Computed values

| Crystal | Space group | System | Method | Result |
|---|---|---|---|---|
| Mo3Mn2Ru4Zn2Al | I4/mmm, #139 | - | DFT (r2SCAN) | compression modulus 190 GPa |
| SrPb(SeO4)2 | I-4 | - | DFT (r2SCAN) | compression modulus 78 GPa |
| AlO(NO3) | P6_1, #169 | start: r²SCAN | G0W0@r2SCAN | smallest vertical quasi-particle gap at the G₀W₀ level with an r²SCAN reference 7.95 eV; ΔEg (direct minus fundamental, G0W0 from r²SCAN) 0.14 eV |
| TaCo2Zn | Fm-3m, #225 | - | DFT (r2SCAN) | average volume per atom 12.9 Å3/atom |
| YC | Cc, #9 | - | r2SCAN+rVV10 | heat of formation -0.45 eV atom⁻¹ |
| BaSrZrO4 | P-31m | - | DFT (r2SCAN) | mass density 5.40 g/cm^3; formation energy ΔEcp relative to the most competing phases 292 meV per atom; cohesive energy 6.11 eV atom⁻¹ |
| Co2NbMoS6 | R-3m, #166 | - | r2SCAN+rVV10 | max. atomic moment 2.05 μB; saturation magnetic polarisation Js 0.03 T; abs(P(EF)) 55 %; energy advantage of parallel spin alignment over the best alternative arrangement -62 meV per magnetic atom |
| Ti3N2 | R-3c | - | DFT (r2SCAN) | magnetization M 0.00 Bohr magnetons per atom |